Computed values

We ran LAK on trigonal CrRbTeO6 (space group No. 149) (external pressure of 5 GPa) and found that its electron effective mass is 3.71 m_e.
We ran WC on SrPdO3 (space group P63/mmc) and found that its electron effective mass is 0.96 m_e.
We ran DFT (PBEsol) on tetragonal GaAlLi2Se4 (space group No. 82) and found that its electron effective mass is 0.26 m_e.
When triclinic NaSbV4O12 (space group No. 2) is calculated with DFT (PBEsol), the electron effective mass is 3.63 m_e.
When rhombohedral HgCd3Se4 (space group No. 160) is calculated with DFT (r2SCAN), the electron effective mass is 0.05 m_e.
We ran DFT (PBEsol) on tetragonal PtZrO4 (space group No. 109) and found that its electron effective mass is 1.13 m_e.
We ran MS-PBEl on Ga2F3 (space group C2/m) (at 16 GPa) and found that its electron effective mass is 0.47 m_e.
We ran hybrid DFT (HSE06) on trigonal GaYN2 (space group No. 164) and found that its electron effective mass is 0.29 m_e.